Simulation summary

1. amorphous Ga-Zn-O with Ga:Zn = 1:1, Ga atom (neighbours O at 1.82, 1.84, 1.90 and 1.95 Å; nearest metal Ga at 3.06 Å; 2.1 Å from the defect) at an O vacancy (charge +2; the missing O was bonded to 2 Ga and 1 Zn; nearest metals Zn at 2.1 Å, Ga at 2.1 Å, Ga at 2.5 Å, Ga at 3.1 Å and Ga at 3.7 Å): r²SCAN (remark: such values missed their lab check; a learned potential made the glass; includes a lasting rearrangement of the glass) gallium-71 quadrupolar coupling C_Q 25.2 MHz, EFG tensor asymmetry 0.57